Computed values

- NaAgInGaTe4 (I-4): LMBJ (remark: doubtful) harmonic mean of the directional hole effective masses 0.463 m0
- ordered Hf0.25Ti0.75As0.5P0.5 (P3m1): PET-MAD-S 1.6 (machine-learned potential) mean atomic volume 17 A^3/atom
- SrHfPt (P4/nmm), (100) surface, 7.0 Å film: LDA (remark: doubtful: it includes the strain energy of another functional's geometry) E_surf 1.5 J/m2
- HfCuAl5 (P4/mmm): HSE06 mean density of states in a window of roughly ±0.4 eV centred on EF 0.338 states/eV per atom